thermal ALD of TaN on N-terminated ε-TaN(10-11) from TaCl5, then N2H4, doses: 10 Pa for 2 s then 100 Pa for 10 s, with 5 s purges by a mean-field microkinetic model on optB88-vdW//rev-vdW-DF2 (worse than guessing on published processes) (remark: this model missed its lab check; the model lacks some of a nitride's states, so a lack of growth may be false; no growth of TaN; that may be false, as this functional puts deposition too far uphill) => net per-cycle N growth at 100 °C 0.00 atoms/nm², net per-cycle Ta growth at 100 °C 0.00 atoms/nm², net per-cycle N growth at 200 °C 0.00 atoms/nm², net per-cycle Ta growth at 200 °C 0.00 atoms/nm²